Computed values

transition state for the protolysis reaction MoF5 + (CH3)3CNH2 → Mo((CH3)3CNH)F4 + HF in the gas phase, doublet path by ωB97X-D3(BJ) => absolute frequency of the imaginary mode 201 cm^-1, sum of Hirshfeld atomic charges Σq over the fragment from reactant 1 -0.14 e, net spin population on the first reactant fragment 0.98
transition state of the gas-phase addition MoO2(acac)2 + N2H4 → MoO(NH2NH)(acac)2(OH), singlet path; acac: acetylacetonate by ωB97X-D3(BJ) => absolute frequency of the imaginary mode 1398 cm^-1, sum of Hirshfeld atomic charges Σq over the fragment from reactant 1 -0.04 e
transition state in the aqueous oxidation of the Ge-Si bond of GeH2(SiH3)-SiH3 (a cluster model of SiGe) by H2O2 with H3O⁺, 3 further explicit waters, etchant at 1 mol/L, its parts already together, one-step oxidation; at this point: Ge-O forms, Si-O forms, Ge-Si breaks, O-O breaks and 2 H transfers by B3LYP-D4/C-PCM => imaginary-mode frequency ν_i (magnitude) 435 cm^-1
transition state for gas-phase ligand exchange between MoBr4 and SiH(CH3)3 to give MoHBr3 and SiBr(CH3)3, triplet path by ωB97X-D3(BJ) => absolute frequency of the imaginary mode 130 cm^-1, additional inter-reactant Mo–Si bond distance 2.97 Å, order of the additional molybdenum-silicon bond between the two reacting species from Mayer analysis 0.29, sum of Hirshfeld atomic charges Σq over the fragment from reactant 1 -0.14 e, net spin population on the first reactant fragment 1.97